DFT results

TaSr$_{3}$P$_{4}$ (space group Pnma, orthorhombic) by r2SCAN+rVV10 => N_4d(E$_{F}$) of Sr in states/(eV·Sr atom) 0.042, N_5d(E$_{F}$) of Ta in states/(eV·Ta atom) 0.20, N_3p(E$_{F}$) of P in states/(eV·P atom) 0.070
AlCuSi (space group F$\bar{4}$3m, cubic) by r²SCAN => N_3d(E$_{F}$) of Cu in states/(eV·Cu atom) 0.086, N_3p(E$_{F}$) of Al in states/(eV·Al atom) 0.090, N_3p(E$_{F}$) of Si in states/(eV·Si atom) 0.18
GaCuIrSr (space group R3m, rhombohedral) by r²SCAN => N_4d(E$_{F}$) of Sr in states/(eV·Sr atom) 0.31, N_5d(E$_{F}$) of Ir in states/(eV·Ir atom) 0.57, N_3d(E$_{F}$) of Cu in states/(eV·Cu atom) 0.12, N_4s(E$_{F}$) of Ga in states/(eV·Ga atom) 0.050, N_4p(E$_{F}$) of Ga in states/(eV·Ga atom) 0.52
Ga$_{11}$PdCa (space group C2/m, monoclinic) by r²SCAN => N_3d(E$_{F}$) of Ca in states/(eV·Ca atom) 0.22, N_4d(E$_{F}$) of Pd in states/(eV·Pd atom) 0.17, N_4s(E$_{F}$) of Ga in states/(eV·Ga atom) 0.092, N_4p(E$_{F}$) of Ga in states/(eV·Ga atom) 0.22
RuNi$_{2}$Ti$_{3}$ (space group P4/mmm, tetragonal) by r²SCAN => N_3d(E$_{F}$) of Ti in states/(eV·Ti atom) 0.95, N_3d(E$_{F}$) of Ni in states/(eV·Ni atom) 0.65, N_4d(E$_{F}$) of Ru in states/(eV·Ru atom) 0.21
Sr2Au15Sn2 (space group R-3m) by r²SCAN => N_4d(E$_{F}$) of Sr in states/(eV·Sr atom) 0.32, N_5d(E$_{F}$) of Au in states/(eV·Au atom) 0.087, N_5s(E$_{F}$) of Sn in states/(eV·Sn atom) 0.037, N_5p(E$_{F}$) of Sn in states/(eV·Sn atom) 0.56
HfTi2Ni3PdAs4 (space group Pm) by r²SCAN => N_5d(E$_{F}$) of Hf in states/(eV·Hf atom) 0.20, N_3d(E$_{F}$) of Ti in states/(eV·Ti atom) 0.38, N_3d(E$_{F}$) of Ni in states/(eV·Ni atom) 0.16, N_4d(E$_{F}$) of Pd in states/(eV·Pd atom) 0.079, N_4s(E$_{F}$) of As in states/(eV·As atom) 0.005, N_4p(E$_{F}$) of As in states/(eV·As atom) 0.067
Mg16WAl12 (space group R3m) by r²SCAN => N_5d(E$_{F}$) of W in states/(eV·W atom) 1.73, N_3p(E$_{F}$) of Al in states/(eV·Al atom) 0.31
YRu2Ga2 (space group I4/mmm) by r²SCAN => N_4d(E$_{F}$) of Y in states/(eV·Y atom) 0.28, N_4d(E$_{F}$) of Ru in states/(eV·Ru atom) 0.67, N_4s(E$_{F}$) of Ga in states/(eV·Ga atom) 0.024, N_4p(E$_{F}$) of Ga in states/(eV·Ga atom) 0.23
AlCoNb$_{6}$ (space group Pm$\bar{3}$, cubic) by r²SCAN => N_4d(E$_{F}$) of Nb in states/(eV·Nb atom) 1.06, N_3d(E$_{F}$) of Co in states/(eV·Co atom) 0.59, N_3p(E$_{F}$) of Al in states/(eV·Al atom) 0.22
MnCo4Ga3 (space group Pmmm) by r²SCAN => N_3d(E$_{F}$) of Mn in states/(eV·Mn atom) 0.33, N_3d(E$_{F}$) of Co in states/(eV·Co atom) 0.44, N_4s(E$_{F}$) of Ga in states/(eV·Ga atom) 0.015, N_4p(E$_{F}$) of Ga in states/(eV·Ga atom) 0.12
In$_{4}$ZnCa$_{5}$ (space group P4/mmm, tetragonal) by r²SCAN => N_3d(E$_{F}$) of Ca in states/(eV·Ca atom) 0.38, N_3d(E$_{F}$) of Zn in states/(eV·Zn atom) 0.005, N_5s(E$_{F}$) of In in states/(eV·In atom) 0.043, N_5p(E$_{F}$) of In in states/(eV·In atom) 0.51